r²SCAN predicts that BaPt5 in P6/mmm, No. 191 (biaxial ε_∥ = -1%, (0001) plane) has a lattice constant a of 5.527 Å, a lattice constant c of 4.349 Å, a density of 16.06 g/cm³, a mean distance to the nearest neighbour of 2.779 Å, a shortest distance from Pt to its first shell of neighbours of 2.697 Å and a longest distance from Pt to its first shell of neighbours of 2.764 Å. Measurements on unstrained BaPt5 (CaCu5 type, P6/mmm) find a = 5.505, c = 4.337 Å (X-ray powder diffraction) and a density of 16.21 g/cm³ (X-ray density, X-ray powder diffraction).

GGA-PBE predicts that PtPdNi2 in R3m has a net moment of 0.50 μB/atom.

GGA-PBEsol predicts that ordered Ge1.5Si1.5N4 in P-6, No. 174 (uniaxial strain ε = +1% along [0001]) has a static permittivity of 9.2.

revPBE predicts that AlAs2Ga3Sb2 in P1, No. 1 (P1 ordered phase, 46% dissimilar pairs) has a calculated band gap of 0.00 eV.

GGA-PBE predicts that Al16Hf3Sr3 in C2/m, No. 12 has a density of states within about 0.4 eV of the Fermi level of 0.410 states/eV per atom.

MACE-MPA-0 (machine-learned potential) gives GeSi6C6Sn in R3m (+1% uniaxial strain along [11-20]) an energy relative to the unstrained cell of 0.878 meV/atom and a uniaxial stress, positive in tension of 2.253 GPa.

GGA-PBEsol gives BaO2 (barium dioxide) in Pnma, No. 62 an energy of formation of -1.92 eV/atom. In the lab, BaO2 (I4/mmm) shows a formation enthalpy of -634.3 kJ/mol (single crystal, 298 K).

SevenNet-l3i5 (machine-learned potential) gives ordered Sn0.5Si0.5O2 in R-3m, No. 166 a lowest optical phonon at the zone centre (negative if imaginary) of -116.1 cm⁻¹.